Computed values

DFT (r2SCAN) run on Sr3CdIn2 (P4/mmm) finished: ρ0λ along c = 16.04 10⁻¹⁶ Ω m²
DFT (r2SCAN) run on CaAgGa2Ge (I4mm) finished: ρ0λ along c = 91.52 10⁻¹⁶ Ω m²
DFT (r2SCAN) run on Mg2Sc2Zr (I4/mmm) finished: ρ0λ along c = 41.20 10⁻¹⁶ Ω m²
DFT-PBEsol run on SrCaAu2Zn2 (P-3m1) finished: ρ0λ along c = 34.91 10⁻¹⁶ Ω m²
DFT-PBEsol run on MgYCu2Ga2 (P-3m1), on the lattice of MgYIr2Ga2 finished: ρ0λ along c = 8.890 10⁻¹⁶ Ω m²
DFT (r2SCAN) run on IrB4 (R-3m) finished: ρ0λ along c = 13.17 10⁻¹⁶ Ω m²
DFT-PBEsol run on BaPdSnSi2 (I4mm), lattice fixed to that of BaPdGeSi2 finished: ρ0λ along c = 25.05 10⁻¹⁶ Ω m²
DFT-PBEsol run on Ag2Cu3Ge (R-3m) finished: ρ0λ along c = 7.921 10⁻¹⁶ Ω m²
DFT (r2SCAN) run on ZnAu (R-3m), periodic 2/2 multilayer finished: ρ0λ along c = 13.21 10⁻¹⁶ Ω m²
DFT (r2SCAN) run on BaMg2AgZn (I4mm) finished: ρ0λ along c = 16.09 10⁻¹⁶ Ω m²
DFT-PBEsol run on WRu2Cu (P4/mmm), lattice fixed to that of WPt2Cu finished: ρ0λ along c = 8.064 10⁻¹⁶ Ω m²
DFT (r2SCAN) run on AlGa (P-6m2) finished: ρ0λ along c = 4.181 10⁻¹⁶ Ω m²
DFT (r2SCAN) run on La2Sn2Te (R-3m) finished: ρ0λ along c = 104.1 10⁻¹⁶ Ω m²
DFT (r2SCAN) run on Mg5Ag (R32) finished: ρ0λ along c = 13.16 10⁻¹⁶ Ω m²
DFT (r2SCAN) run on Sn3Cu2In (P-6m2) finished: ρ0λ along c = 9.797 10⁻¹⁶ Ω m²
DFT-PBEsol run on SrMgCu2Si2 (P-3m1), lattice fixed to that of SrMgPt2Si2 finished: ρ0λ along c = 17.89 10⁻¹⁶ Ω m²